1. ZnBa3O4 (#167), light: 250, lifetime: 1, gap: HSE06, bands: semilocal: AMSET (on r2SCAN's bands) μn in the cell 9.7 cm²/Vs, μp in the cell 3.9 cm²/Vs
2. Al3AgSb2Te2 (#115), light: sun, lifetime: 1, gap: HSE06, bands: semilocal: AMSET (on r2SCAN's bands) μn in the cell 614.4 cm²/Vs, μp in the cell 173.5 cm²/Vs